Calculated properties

At the optB86b-vdW level, Bi substituting for Ta in L12 TaIr3 [Pm-3m] (1 in 8) (remark: doubtful: it includes the strain energy of another functional's geometry) shows a substitution energy E<sub>sub</sub> of 4.16 eV.
At the TASK level, a sheet of Mo2SSe3 [Pmc21] (1 layer) (remark: doubtful) shows an electron affinity of 3.91 eV.
According to r²SCAN, Co substituting for Cr in CrWN2 [Cm] (1 in 8) has a density of states within about 0.4 eV of the Fermi energy of 0.318 states/eV per atom, a spin polarization P close to the Fermi level of -3.25 %, a total magnetic moment per cell of 1.274 Bohr magnetons and a maximum local spin moment of 2.958 Bohr magnetons.
At the r²SCAN level, the (11-20) surface of hexagonal Zn<sub>3</sub>Au<sub>3</sub>Ca [P6<sub>3</sub>/m] (d<sub>slab</sub> = 8.3 Å) (remark: doubtful) shows a density of states within about 0.2 eV of the Fermi energy of 0.314 states/eV per atom.
According to HSE06, the (010) surface of orthorhombic AlGa<sub>2</sub>Mn<sub>3</sub> [Cmmm] (d<sub>slab</sub> = 11.4 Å) has a density of states within about 0.2 eV of the Fermi energy of 0.299 states/eV per atom, a spin polarization P close to the Fermi level of -16.42 % and a maximum local spin moment of 4.208 Bohr magnetons.
According to r²SCAN, a neutral Cs vacancy in Cs2TeI4 [I4/mmm] (28-atom cell) has an average outward breathing displacement of the defect's nearest neighbours of 0.019 Å and a max. displacement of host atoms of 0.066 Å.
According to r²SCAN, YSc2AlInN5 [C2/m] has a mean interatomic distance between indium and its 6 nearest neighbouring atoms of 2.309 Å and a mean interatomic distance between aluminum and its 6 nearest neighbouring atoms of 2.171 Å.
According to HSE06+D3, Pd substituting for Mo in ZrMo2O8 [P-3m1] (16.7% Pd) has a calculated maximum gap around the Fermi energy of 2.501 eV and a calculated gap between the highest occupied and lowest unoccupied levels of 2.501 eV.
At the r2SCAN+SOC level, Al<sub>Ga</sub> in hexagonal GaSrSi [P-6m2] (site fraction 1/8) shows a density of states within about 0.4 eV of the Fermi energy of 0.336 states/eV per atom.
At the HSE06 level, Va<sub>Mn</sub><sup>0</sup> in rhombohedral MnK<sub>4</sub>Br<sub>6</sub> [R-3c] (44-atom supercell) shows an average outward breathing displacement of the defect's nearest neighbours of 0.480 Å and a max. displacement of host atoms of 1.088 Å.
According to PBEsol, the (100) surface of RbNa2TaSe4 [I-42m] (7.5 Å film) has a surface energy of 0.17 J m-2.
According to HSEsol, Sb<sub>Te</sub> (site 1 of 4) in trigonal TiHfSe<sub>2</sub>Te<sub>2</sub> [P3m1] (site fraction 1/12) has a density of states within about 0.4 eV of the Fermi energy of 0.242 states/eV per atom.